Calculated properties

When Cl substituting for Te in ZrTe in P-6m2 (1 in 18) is calculated with LDA, the density of states within about 0.4 eV of the Fermi energy is 0.397 states/eV per atom.